r²SCAN run on VFe2Co (F-43m) finished: maximum local magnetic moment = 2.97 μB, μ_0M = 1.42 T, magnitude of the spin polarisation of the Fermi-level density of states = 56 %, energy by which FM order is favored over the best competing order = 113 meV per magnetic atom
r2SCAN+rVV10 run on ordered Mg0.375Cd0.625Se2 (#148) finished: bulk modulus = 59 GPa